Computed values

HSE06 + spin-orbit coupling gives electron transport in BaAgBiTe₃ (space group P2₁/m, #11) a S (600 K, doping 1e+21 cm⁻³) of -19 μV/K.